According to optB88-vdW//rev-vdW-DF2, the reaction Mo(C6H6)2(g) + 6 O2(g) → Mo(s) + C6H6(g) + 6 CO2(g) + 3 H2(g) (remark: this method missed its lab check, putting depositions too far uphill) has an electronic reaction energy of -25.26 eV, a reaction free energy with each gas at 1 bar (200 °C) of -27.34 eV, a reaction free energy with each gas at 1 bar (300 °C) of -27.70 eV and a reaction free energy with each gas at 1 bar (400 °C) of -28.07 eV.
At the r²SCAN+rVV10//rev-vdW-DF2 level, the reaction Ir(MeCp)(chd)(g) + 24 H2O(g) → Ir(s) + 12 CO2(g) + 63/2 H2(g) (chd: 1,3-cyclohexadiene) (remark: this method missed its lab check, putting depositions too far uphill) shows an electronic reaction energy of 12.70 eV, a reaction free energy with each gas at 1 bar (200 °C) of -2.27 eV, a reaction free energy with each gas at 1 bar (300 °C) of -4.23 eV and a reaction free energy with each gas at 1 bar (400 °C) of -6.28 eV.
At the optB88-vdW//rev-vdW-DF2 level, the reaction 7 NiSi2(s) + Ni(CH2CHCH2)2(g) → 8 NiSi(s) + 6 SiC(s) + 5 H2(g) (remark: this method missed its lab check, putting depositions too far uphill) shows an electronic reaction energy of -6.10 eV, a reaction free energy with each gas at 1 bar (200 °C) of -8.66 eV, a reaction free energy with each gas at 1 bar (300 °C) of -8.99 eV and a reaction free energy with each gas at 1 bar (400 °C) of -9.33 eV.
According to RPBE//rev-vdW-DF2, the reaction Co(iPr-amd)2(g) + 2 SiH2Cl2(g) → CoSi2(s) + 2 CH3CCH(g) + 4 CH3CN(g) + C2H4(g) + 5 H2(g) + 4 HCl(g) (iPr-amd: N,N'-diisopropylacetamidinate) (remark: this method missed its lab check, putting depositions too far uphill) has an electronic reaction energy of 9.47 eV, a reaction free energy with each gas at 1 bar (200 °C) of -1.43 eV, a reaction free energy with each gas at 1 bar (300 °C) of -3.34 eV and a reaction free energy with each gas at 1 bar (400 °C) of -5.25 eV.
At the rev-vdW-DF2 level, the reaction Ru(CH2CHCH2)2(cod)(g) + 14 (CH3)2NNH2(g) → Ru(s) + 14 CH3NCH2(g) + 14 HCN(g) + 25 H2(g) (cod: 1,5-cyclooctadiene) (remark: this method missed its lab check, putting depositions too far uphill) shows an electronic reaction energy of 26.36 eV, a reaction free energy with each gas at 1 bar (200 °C) of -7.44 eV, a reaction free energy with each gas at 1 bar (300 °C) of -12.99 eV and a reaction free energy with each gas at 1 bar (400 °C) of -18.61 eV.
According to RPBE//rev-vdW-DF2, the reaction Rh(acac)3(g) + Al(C2H5)3(g) → RhAl(s) + 3 CH3CHO(g) + 6 C2H4(g) + 3 CO(g) (acac: acetylacetonate) (remark: this method missed its lab check, putting depositions too far uphill) has an electronic reaction energy of 4.08 eV, a reaction free energy with each gas at 1 bar (200 °C) of -4.35 eV, a reaction free energy with each gas at 1 bar (300 °C) of -5.93 eV and a reaction free energy with each gas at 1 bar (400 °C) of -7.48 eV.
According to r²SCAN+rVV10//rev-vdW-DF2, the reaction Ir(EtCp)(cod)(g) + Al(CH3CH(CH2)CH3)3(g) → IrAl(s) + cyclo[C(CCH2)CHCHCHCH](g) + 1/2 CH2CHCCH(g) + 6 CH3CCH(g) + 8 H2(g) (cod: 1,5-cyclooctadiene) (remark: this method missed its lab check, putting depositions too far uphill) has an electronic reaction energy of 19.00 eV, a reaction free energy with each gas at 1 bar (200 °C) of 6.78 eV, a reaction free energy with each gas at 1 bar (300 °C) of 4.71 eV and a reaction free energy with each gas at 1 bar (400 °C) of 2.63 eV.
According to r²SCAN+rVV10//rev-vdW-DF2, the reaction Ti(CH3)Cl3(g) + 4 Si2Cl6(g) + 2 H2(g) → TiSi2(s) + 6 SiCl4(g) + CH4(g) + 3 HCl(g) (remark: this method missed its lab check, putting depositions too far uphill) has an electronic reaction energy of 0.85 eV, a reaction free energy with each gas at 1 bar (200 °C) of -0.65 eV, a reaction free energy with each gas at 1 bar (300 °C) of -0.96 eV and a reaction free energy with each gas at 1 bar (400 °C) of -1.25 eV.